crystal; space group; system; functional; result
orthorhombic Ge4Zr5; Cmce; -; r²SCAN; "density 6.98 g/cm³; energy above competing phases 35 meV/atom; cohesive energy 5.77 eV/atom; states at Fermi level 0.49 per eV per atom"
orthorhombic PtW; Pmmn; -; r²SCAN; "density 20.35 g/cm³; cohesive energy 6.95 eV/atom; states at Fermi level 0.733 per eV per atom"
monoclinic C29U18Zr12; Pm; spin-paired calculation; r²SCAN; "density 11.16 g/cm³; cohesive energy 7.09 eV/atom; states at Fermi level 0.782 per eV per atom"
cubic HfN4Sc3; Pm-3m; -; r²SCAN; "density 6.75 g/cm³; energy above competing phases -1 meV/atom; cohesive energy 6.88 eV/atom; states at Fermi level 0.14 per eV per atom"